Calculated properties

Si₀.₅Ge₀.₅(100)-(2×1) with one H per dimer atom, etch step (*Ge)2(*GeH)SiH + H2O(g) → (*Ge)2SiH(OH) + *GeH2 (H2O breaking the Si-Ge dimer bond), at a site where one Si atom starts bonded to H at 1.49, Ge at 2.38, Ge at 2.39, Ge at 2.44 Å, 1.22 nm² cell / r2SCAN+rVV10 (remark: one random arrangement of the alloy) / zero-point correction to the activation barrier (from the adsorbed state) 0.00 eV / zero-point correction to the transition-state energy (relative to the separated reactants) 0.05 eV / zero-point correction to the adsorption energy before reaction 0.05 eV / zero-point correction to the reaction energy (from the separated reactants to the product) 0.00 eV
clean germanium (001) 2×1 surface under an equibiaxial in-plane strain of −3.0%, reaction GeH4(g) → GeH3* + H* (dissociative adsorption) at the two atoms of one dimer (bare Ge and bare Ge), 2.41 nm² cell / r2SCAN+rVV10 / zero-point correction to the activation barrier (from the adsorbed state) -0.05 eV / zero-point correction to the transition-state energy (relative to the separated reactants) -0.03 eV / zero-point correction to the adsorption energy before reaction 0.02 eV / zero-point correction to the reaction energy (from the separated reactants to the product) 0.03 eV
(101)-oriented α-cristobalite SiO₂ with 4.9 single surface silanol groups per square nanometer, etch step (*O)SiF3 + HBr(g) → *OH + SiBrF3(g) (HBr breaking the last Si-O back bond; once the site has reacted with 2 HF), 1.63 nm² cell / r2SCAN+rVV10 (remark: the saddle covers only a later part of the step) / zero-point correction to the activation barrier (from the start of the path) 0.02 eV / zero-point correction to the transition-state energy (relative to the separated reactants) 0.09 eV
hydrogen-terminated silicon (111) with one Si-H bond per top-layer atom, etch step (*Si)GeF3 + H2O(g) → *SiH + GeF3(OH)(g) (H2O breaking the last Ge-Si back bond), 1.15 nm² cell / r2SCAN+rVV10 / zero-point correction to the activation barrier (from the adsorbed state) -0.17 eV / zero-point correction to the transition-state energy (relative to the separated reactants) -0.09 eV / zero-point correction to the adsorption energy before reaction 0.08 eV / zero-point correction to the reaction energy (from the separated reactants to the separated products) -0.02 eV
OH-terminated α-Al₂O₃(0001) with a bridging-OH coverage of 15.3 per nm², reaction O-H* + O-SiH2I* → (O)2SiH2* + HI (later ligand exchange; following O-H* + SiH2I2 → O-SiH2I* + HI; the grafted Si is bonded to one O of the surface), 1.37 nm² cell / r2SCAN+rVV10 (remark: the saddle covers only part of the step) / zero-point correction to the activation barrier -0.03 eV
clean Si(001)-2×1, with one C atom in the nearest like top site that isn't bonded to the site, reaction GeH4(g) → GeH3* + H* (dissociative adsorption) at the two atoms of one dimer (bare Si and bare Si), 2.36 nm² cell / r2SCAN+rVV10 / zero-point correction to the activation barrier (from the adsorbed state) -0.02 eV / zero-point correction to the transition-state energy (relative to the separated reactants) 0.00 eV / zero-point correction to the adsorption energy before reaction 0.03 eV / zero-point correction to the reaction energy (from the separated reactants to the product) 0.06 eV
uncovered Ag(111) surface, etch step HBr(g) → Br (on 3 Ag) + H (on 3 Ag) (HBr breaking its H-Br bond), 1.15 nm² cell / r2SCAN+rVV10 / zero-point correction to the activation barrier (from the adsorbed state) -0.09 eV / zero-point correction to the transition-state energy (relative to the separated reactants) -0.11 eV / zero-point correction to the adsorption energy before reaction -0.02 eV / zero-point correction to the reaction energy (from the separated reactants to the product) 0.00 eV
β-Si₃N₄(10-10), surface coverage 4.5 NH₂ nm⁻² and 4.5 NH nm⁻², reaction NH2* + H2S → SH* + NH3 (surface group's replacement), 1.32 nm² cell / r2SCAN+rVV10 / zero-point correction to the activation barrier (from an intermediate) 0.06 eV / zero-point correction to the transition-state energy (relative to the separated reactants) 0.18 eV / zero-point correction to the adsorption energy before reaction 0.06 eV / zero-point correction to the reaction energy (from the separated reactants to the separated products) 0.05 eV